{"formula": "CH2CHCHCH(ads) on Ru(0001)", "xc": "RPBE//rev-vdW-DF2", "remark": "the same calculation in rev-vdW-DF2 missed its lab check", "formation energy relative to CH4(g) and H2(g) [eV]": 4.25}